Calculated properties

Compound & Space group & Case & Theory & Remark & Result \\
\hline
Cu3Se2 & R32 & +3.6% biaxial strain in the (0001) plane & DFT (LDA) & - & electronic density of states near the Fermi level (within about 0.2 eV) 0.668 states/eV per atom \\
GaMn$_2$Ta & P4/mmm, no. 123 & - & DFT (LDA) & - & total magnetic moment per atom 0.45 Bohr magnetons per atom \\
A15 Cr3Ru & Pm-3n & - & DFT-r2SCAN & - & ΔH$_f$ 0.31 eV per atom \\
AgCa$_2$GaTe$_4$ & I$\bar{4}$2m, no. 121 & - & SevenNet-0 (machine-learned potential) & - & ΔH$_f$ -0.84 eV per atom \\
Rh3NiGa2 & P-3m1 & - & MACE-MPA-0 (machine-learned potential) & without LO-TO splitting & maximum zone-center phonon frequency (no LO-TO splitting) 206 cm⁻¹ \\
Cs$_2$La$_2$OSe$_3$ & P3m1, no. 156 & - & DFT-PBEsol & - & volume per atom 30.3 Å3/atom \\
AgAlHfSe$_4$ & I$\bar{4}$, no. 82 & - & DFT-r2SCAN & - & volume per atom 28.0 Å3/atom \\
UPt2In & I4/mmm & +3% biaxial strain in the (001) plane, other dimensions held & rev-vdW-DF2 & - & electronic density of states near the Fermi level (within about 0.4 eV) 1.654 states/eV per atom; largest local magnetic moment (spin contribution) 1.705 μB \\